Calculated properties

indium monoarsenide, Co replacing In (Co_{In}), dopant-favourable growth limit, (Δμ_Co, Δμ_In) = (0, -0.25) eV with respect to the elements
functional: r2SCAN+rVV10 with HSE06 band edges
remark: not checked against measurements
formation energy with Fermi level at valence band top (charge 0): 1.60 eV
formation energy with Fermi level at valence band top (charge -1): 1.73 eV
formation energy with Fermi level at valence band top (charge -2): 3.03 eV
formation energy with Fermi level in mid gap: 1.52 eV

gaseous ZrCl(OMe)2⁺, singlet, cation of: chlorodimethoxozirconium
functional: ωB97X-D3(BJ)
Hirshfeld charge on the Zr atom: 1.17 e
Hirshfeld charge on the Cl atom: -0.12 e
Hirshfeld charge on each methoxo ligand: -0.03 e